DFT results

crystal; symmetry; functional; remark; result
Cs3V2Br9; P63/mmc; r2SCAN+U+rVV10 shifted to the HSE06 gap; -; "ordinary index no at 589 nm (E ⊥ c) 1.97; refractive index n in the crystallographic c direction at λ = 589 nm 1.98"
monoclinic NpLiNa2Cl8; No. 10; r2SCAN+rVV10 shifted to the HSE06 gap; -; "RI at 589 nm (along b) 1.73; refractive index at 589 nm in a direction 24° from the a axis 1.72; n(589 nm) at 29° from c 1.93"
RbTlCl2; P4/mmm; r2SCAN+rVV10 shifted to the HSE06 gap; -; "ordinary index no at 589 nm (E ⊥ c) 2.04; refractive index n in the crystallographic c direction at λ = 589 nm 2.05"
triclinic AgCd2B2O6; No. 2; r2SCAN shifted to the HSE06 gap; -; "refractive index for 589 nm light polarised at an angle of 24° to the b-axis 2.08; refractive index at 589 nm in a direction 49° from the a axis 2.80; n(589 nm) at 33° from c 3.50"
Bi2S3; C2/m; r2SCAN+rVV10 shifted to the HSE06 gap; -; "RI at 589 nm (along b) 4.22; refractive index at 589 nm normal to the ab plane 4.28; refractive index na at 589 nm 4.46"
KNaPb2As2; P3m1; r2SCAN shifted to the HSE06 gap with spin–orbit coupling; -; "ordinary index no at 589 nm (E ⊥ c) 4.33; refractive index n in the crystallographic c direction at λ = 589 nm 3.10"
monoclinic FeMnNa2O4; No. 10; r2SCAN+U shifted to the HSE06 gap; -; "n(589 nm) at 29° from c 1.90; RI at 589 nm (along b) 2.11; refractive index at 589 nm in a direction 12° from the a axis 2.47"
monoclinic NbCoBaO5; No. 15; r2SCAN+U shifted to the HSE06 gap; -; "n(589 nm) at 28° from c 2.20; RI at 589 nm (along b) 2.33; refractive index at 589 nm in a direction 49° from the a axis 2.36"
triclinic C30H18N4; No. 2; r2SCAN+rVV10 shifted to the HSE06 gap; -; "refractive index for 589 nm light polarised at an angle of 50° to the b-axis 3.25; n(589 nm) at 35° from c 2.14; refractive index at 589 nm in a direction 5° from the a axis 3.34"
triclinic C15H17N5O; No. 2; r2SCAN+rVV10 shifted to the HSE06 gap; -; "n(589 nm) at 24° from c 1.53; refractive index at 589 nm in a direction 40° from the a axis 1.98; refractive index for 589 nm light polarised at an angle of 25° to the b-axis 2.43"
orthorhombic BiSr2RbO5; No. 71; r2SCAN shifted to the HSE06 gap; -; "refractive index na at 589 nm 1.94; RI at 589 nm (along b) 1.93; refractive index n in the crystallographic c direction at λ = 589 nm 2.01"
orthorhombic PdCs2I2Cl2; No. 65; r2SCAN+rVV10 shifted to the HSE06 gap; -; "refractive index na at 589 nm 2.40; RI at 589 nm (along b) 1.95; refractive index n in the crystallographic c direction at λ = 589 nm 1.74"
orthorhombic Au2Na4AsP; No. 38; r2SCAN shifted to the HSE06 gap; -; "refractive index na at 589 nm 1.49; RI at 589 nm (along b) 2.91; refractive index n in the crystallographic c direction at λ = 589 nm 3.76"
InUBr6; R-3; r2SCAN+U shifted to the HSE06 gap; -; "ordinary index no at 589 nm (E ⊥ c) 1.32; refractive index n in the crystallographic c direction at λ = 589 nm 1.62"
Rb2GeOSeS; C2/m; r2SCAN+rVV10 shifted to the HSE06 gap; -; "RI at 589 nm (along b) 1.78; n(589 nm) at 53° from c 1.89; refractive index at 589 nm in a direction 12° from the a axis 2.06"
orthorhombic WNbRbO6; No. 74; r2SCAN shifted to the HSE06 gap; -; "refractive index na at 589 nm 2.22; RI at 589 nm (along b) 2.28; refractive index n in the crystallographic c direction at λ = 589 nm 2.25"
KAlTiO4; P31c; r2SCAN shifted to the HSE06 gap; -; "ordinary index no at 589 nm (E ⊥ c) 1.70; refractive index n in the crystallographic c direction at λ = 589 nm 1.69"
triclinic C15H14N3O2Pd; No. 2; r2SCAN+rVV10 shifted to the HSE06 gap; -; "refractive index for 589 nm light polarised at an angle of 43° to the b-axis 1.71; n(589 nm) at 21° from c 2.05; refractive index at 589 nm in a direction 46° from the a axis 2.56"
tetragonal Fe2GeO4; No. 88; r2SCAN+U shifted to the HSE06 gap; -; "ordinary index no at 589 nm (E ⊥ c) 2.08; refractive index n in the crystallographic c direction at λ = 589 nm 2.09"
monoclinic BiAsN; No. 12; r2SCAN shifted to the HSE06 gap with spin–orbit coupling; The value of refractive_index_at_long_wavelengths lies beyond what a crystal can have, so it's doubtful; "refractive index na at 589 nm 0.81; RI at 589 nm (along b) 0.84; refractive index at 589 nm normal to the ab plane 2.86"
trigonal SnScCsI6; No. 149; r2SCAN+rVV10 shifted to the HSE06 gap; -; "ordinary index no at 589 nm (E ⊥ c) 2.31; refractive index n in the crystallographic c direction at λ = 589 nm 2.10"
monoclinic LaSiF7; No. 14; r2SCAN shifted to the HSE06 gap; -; "RI at 589 nm (along b) 1.42; refractive index at 589 nm for light polarized nearly perpendicular to the ab plane 1.43; refractive index at 589 nm in a direction 8° from the a axis 1.44"
triclinic C3H3N7O3; No. 2; r2SCAN+rVV10 shifted to the HSE06 gap; -; "index of refraction at 589 nm for light polarized almost perpendicular to the ac-plane 1.62; refractive index at 589 nm in a direction 47° from the a axis 1.79; n(589 nm) at 41° from c 2.01"
monoclinic RhK4O4; No. 12; r2SCAN shifted to the HSE06 gap; -; "refractive index at 589 nm in a direction 29° from the a axis 1.68; RI at 589 nm (along b) 2.22; n(589 nm) at 44° from c 2.23"
LiAl2SbO6; R3; r2SCAN shifted to the HSE06 gap; -; "ordinary index no at 589 nm (E ⊥ c) 1.83; refractive index n in the crystallographic c direction at λ = 589 nm 1.80"
rhombohedral HfLa3Tl3S8; No. 166; r2SCAN+rVV10 shifted to the HSE06 gap; -; "ordinary index no at 589 nm (E ⊥ c) 2.71; refractive index n in the crystallographic c direction at λ = 589 nm 2.75"
orthorhombic MnCs2SiSe4; No. 70; r2SCAN+rVV10 shifted to the HSE06 gap; -; "refractive index na at 589 nm 2.22; RI at 589 nm (along b) 2.09; refractive index n in the crystallographic c direction at λ = 589 nm 2.09"
CaSn4Se6; P1; r2SCAN+rVV10 shifted to the HSE06 gap; -; "n(589 nm) at 27° from c 2.98; refractive index at 589 nm in a direction 10° from the a axis 3.79; refractive index for 589 nm light polarised at an angle of 18° to the b-axis 3.97"
CaAg2GeSe4; I222; r2SCAN+rVV10 shifted to the HSE06 gap; -; "refractive index na at 589 nm 3.17; RI at 589 nm (along b) 2.80; refractive index n in the crystallographic c direction at λ = 589 nm 3.22"
KMgAuTe2; Cmme; r2SCAN+rVV10 shifted to the HSE06 gap; -; "refractive index na at 589 nm 2.56; RI at 589 nm (along b) 2.73; refractive index n in the crystallographic c direction at λ = 589 nm 2.66"
triclinic Ag2RbTeBr8; No. 2; r2SCAN+rVV10 shifted to the HSE06 gap; -; "refractive index for 589 nm light polarised at an angle of 24° to the b-axis 1.85; n (λ = 589 nm, E nearly ⊥ bc) 2.48; n(589 nm) at 37° from c 2.69"
TlPb2NpBr8; P2/m; r2SCAN+rVV10 shifted to the HSE06 gap; -; "n(589 nm) at 15° from c 2.04; RI at 589 nm (along b) 2.08; refractive index at 589 nm in a direction 16° from the a axis 2.09"